Calculated properties

Compound	Space group	Theory	Remark	Harmonic average of the effective mass of holes over crystal directions [m0]
Co2AsPO8	P-1	r2SCAN+D3(BJ)	doubtful	4.699